DFT results

crystal, symmetry, system, functional, strain along the (0001) plane normal [%]
PbSi7C8, "R3m, rhombohedral", +1% biaxial strain in the (0001) plane, GGA-PBEsol, -0.240
SnSiO4, P63, -3% biaxial strain in the (0001) plane, GGA-PBE, 1.190
CoCu, "P3m1, trigonal", +0.75% biaxial strain in the (0001) plane, GGA-PBE, -0.448
Ga4C, "R-3m, rhombohedral", -1% biaxial strain in the (0001) plane, r2SCAN meta-GGA, 0.493
Pd6GeSi2, "P-62m, hexagonal", +1% biaxial strain in the (0001) plane, r2SCAN meta-GGA, -1.881
Ta3AlC2 MAX phase, -, +1.2% biaxial strain in the (0001) plane, r2SCAN meta-GGA, -0.845
MgCuZn4O6, "P3m1, trigonal", +1.5% biaxial strain in the (0001) plane, GGA-PBE, -1.550
Al3NPAs, P3m1, +1% biaxial strain in the (0001) plane, GGA-PBEsol, -0.507
Ti6BSi2, P-62m, +2% biaxial strain in the (0001) plane, GGA-PBE, -1.580
alpha-quartz silica, "P3221, trigonal", +1.6% biaxial strain in the (0001) plane, GGA-PBE, -0.329
MgInAlO4, "R3m, rhombohedral", -0.8% biaxial strain in the (0001) plane, GGA-PBEsol, 0.695
MnS (manganese sulfide), "R-3m, rhombohedral", -1.6% biaxial strain in the (0001) plane, GGA-PBEsol, 1.479
Hf2Ti2AlN3, "P63/mmc, hexagonal", +2% biaxial strain in the (0001) plane, r2SCAN meta-GGA, -1.357
NiAs-type PtSb, "P63/mmc, hexagonal", -2% biaxial strain in the (0001) plane, r2SCAN meta-GGA, 2.217
4H-zinc sulfide, "P63mc, hexagonal", -1.5% biaxial strain in the (0001) plane, GGA-PBE, 0.877
CuPt-ordered In2SbAs, -, +1.2% biaxial strain in the (0001) plane, GGA-PBEsol, -0.745